Q: What does r2SCAN give for TaMn (211) (Pm-3m) (without spin polarization)?
A: The specific surface energy is 3.59 J m-2.

Task: estimate the PBEsol result for LaCo₄Ru (100) (Cmmm).
Answer: work function φ 3.86 eV

Q: What does r2SCAN give for Mn₂ZnC (P4/nmm)?
A: The density is 6.70 g cm⁻³, the ΔE vs. competing phases is 85 meV atom⁻¹, the cohesive energy is 3.90 eV atom⁻¹ and the DOS(E_F) is 0.29 per eV per atom.

Q: What does r²SCAN+U give for NiOs₂O₆ (R3)?
A: The density is 8.95 g cm⁻³ and the ΔE vs. competing phases is 107 meV atom⁻¹.

Q: What does r²SCAN+rVV10 give for TiCu4As2P2 (R-3m)?
A: The density is 6.08 g cm⁻³, the ΔE vs. competing phases is 40 meV atom⁻¹ and the DOS(E_F) is 0.28 per eV per atom.

Task: estimate the AFQMC on cohesion (against r²SCAN) result for Zn₂GaAsN₄ (I-42m).
Answer: cohesive energy correction ΔE_coh from AFQMC 0.08 eV atom⁻¹

Q: What does r2SCAN give for Mn3Co4Ge (P4/mmm)?
A: The net magnetic moment μ is 1.63 μB/atom.

Task: estimate the r²SCAN+rVV10 result for Tl2Sn2S3 (C2/c).
Answer: formation energy per atom -0.49 eV atom⁻¹

Task: estimate the r²SCAN+rVV10 result for SrBr₂Cl₄ (Cmce).
Answer: net magnetic moment μ 0.00 μB/atom

Q: What does r2SCAN give for Cd₃InCr₈AsSe₃S₁₂ (110) (P1) (remark: may be polar)?
A: The specific surface energy is 0.73 J m-2.

Q: What does r2SCAN give for CuNiO3 (Cmmm)?
A: The ΔE vs. competing phases is 32 meV atom⁻¹ and the DOS(E_F) is 0.29 per eV per atom.

Task: estimate the r²SCAN+rVV10 result for ScP₃N₆ (Pca2₁) (without spin polarization).
Answer: computed E_g^dir 3.18 eV

Task: estimate the HSE06 result for CaScAlSiO₆ (P2₁/c).
Answer: computed band gap 6.95 eV

Task: estimate the r2SCAN result for A15 V₃Pt.
Answer: density 10.48 g cm⁻³, ΔE vs. competing phases -22 meV atom⁻¹, cohesive energy 5.42 eV atom⁻¹ and DOS(E_F) 1.03 per eV per atom

Q: What does r2SCAN give for LaYb₂N₃ (P6₃/mmc)?
A: The formation energy per atom is -1.48 eV atom⁻¹.

Task: estimate the r2SCAN result for BaSrGa₂Se₅ (P-1).
Answer: mean atomic volume 30.1 Å³ per atom